Simulation summary

compound  system  theory  remark  σ of E$_f$ over sites at E$_F$ = VBM, q = +2 [eV]
self-trapped holes (a peroxide at charge +2) in amorphous InGaZnO4 of low density (5.53 g/cm³)  Fermi level at the conduction band minimum, against the perfect film  HSE06  a learned potential made the glass; not checked against measurements, and a related check on crystals missed  0.47